amorphous InGaZnO4 cooled from the melt at 270 K/ps, In atom (neighbours O at 2.08, 2.11, 2.13, 2.16 and 2.18 Å; nearest metal Zn at 3.06 Å), defect-free quenched configuration #4 by r2SCAN meta-GGA (remark: not checked against measurements; a learned potential made the glass) => initial-state chemical shift of the In 1s binding energy from its mean in the defect-free film 0.15 eV